Calculated properties

## gas-phase reaction SiMe3(NEt2) + HF → SiMe3F + HNEt2
transition-state theory on CCSD(T)//PBE0-D3(BJ) results
remark: not checked against measurements; the barrier from the reactants' complex may be much higher
base-10 logarithm of the per-molecule reaction rate in s⁻¹ at 200 °C and p(co-reactant) = 100 Pa: -0.5
base-10 logarithm of the per-molecule reaction rate in s⁻¹ at 300 °C and p(co-reactant) = 100 Pa: -0.1
base-10 logarithm of the per-molecule reaction rate in s⁻¹ at 400 °C and p(co-reactant) = 100 Pa: 0.2

## gas-phase reaction AlMe2(OiPr) + NH3 → AlMe(NH2)(OiPr) + CH4
transition-state theory on CCSD(T)//PBE0-D3(BJ) results
remark: not checked against measurements; the barrier from the reactants' complex may be much higher
base-10 logarithm of the per-molecule reaction rate in s⁻¹ at 200 °C and p(co-reactant) = 100 Pa: -1.5
base-10 logarithm of the per-molecule reaction rate in s⁻¹ at 300 °C and p(co-reactant) = 100 Pa: -0.8
base-10 logarithm of the per-molecule reaction rate in s⁻¹ at 400 °C and p(co-reactant) = 100 Pa: -0.3